Computed values

| crystal | symmetry | system | theory | result |
|---|---|---|---|---|
| NaLa3SnSe3 | No. 221 | element: La | r²SCAN+rVV10 | La EFG Vzz -8.38 10²¹ V/m²; lanthanum quadrupole asymmetry parameter 0.00; magnitude of eQV_zz/h for ¹³⁹La 41.74 MHz; highest zero-field ¹³⁹La quadrupole resonance frequency 8.94 MHz |
| SrLa3SbSe3 | No. 221 | element: La | r²SCAN+rVV10 | La EFG Vzz -9.95 10²¹ V/m²; lanthanum quadrupole asymmetry parameter 0.00; magnitude of eQV_zz/h for ¹³⁹La 49.54 MHz; highest zero-field ¹³⁹La quadrupole resonance frequency 10.62 MHz |
| La3Sn | No. 221 | - | r²SCAN+rVV10 | La EFG Vzz 14.50 10²¹ V/m²; lanthanum quadrupole asymmetry parameter 0.00; highest zero-field ¹³⁹La quadrupole resonance frequency 15.48 MHz |
| CaLaRu4Be4 | No. 123 | - | r²SCAN+rVV10 | La EFG Vzz -8.98 10²¹ V/m²; lanthanum quadrupole asymmetry parameter 0.00; highest zero-field ¹³⁹La quadrupole resonance frequency 9.59 MHz; magnitude of eQV_zz/h for ¹³⁹La 44.75 MHz |
| LaTeF | No. 194 | element: La | r²SCAN+rVV10 | La EFG Vzz 10.35 10²¹ V/m²; lanthanum quadrupole asymmetry parameter 0.00; magnitude of eQV_zz/h for ¹³⁹La 51.57 MHz; highest zero-field ¹³⁹La quadrupole resonance frequency 11.05 MHz |